Simulation summary

r2SCAN run on NiRu3P2 in Pmc21 (remark: elastically unstable) finished: stiffness coefficient c11 = 358 GPa, stiffness coefficient c12 = 209 GPa, stiffness coefficient c13 = 195 GPa, stiffness coefficient c22 = 404 GPa, stiffness coefficient c23 = 233 GPa, stiffness coefficient c33 = 195 GPa
r2SCAN run on SrZnAs2O7 in P21/c finished: V_zz at the Sr nucleus = 3.10 ×10²¹ V/m², EFG asymmetry (Sr) = 0.74, Sr quadrupolar coupling constant C_Q (absolute value) = 22.9 MHz, highest ν_NQR(Sr) = 3.63 MHz, V_zz at the Zn nucleus = 5.67 ×10²¹ V/m², EFG asymmetry (Zn) = 0.74
r2SCAN run on RaHf(AsO4)2 in C2/m finished: ΔH_f = -2.40 eV/atom
r2SCAN run on Ta2Co3Ga in P63/mmc finished: Ga 4p orbital occupancy per atom = 2.8, barycentre of the filled part of the Ga 4p band referenced to the Fermi energy = -3.71 eV